First-principles data

revTPSS gives Ti2TaMo3 (Cmmm) an average DOS within approximately ±0.2 eV of the Fermi level of 1.502 states/eV per atom.

HSE03 predicts that Ba4Hg2BiAsSb2 (Pm) has an electron band mass of 0.31 m_e.